Simulation summary

Calculations on monoclinic Y7ScO12 in Pm with LDA (remark: doubtful: it includes the strain energy of another functional's geometry) yield an E_mix (ref. Sc2O3 and Y2O3, both Pnma) of 29.10 meV atom⁻¹.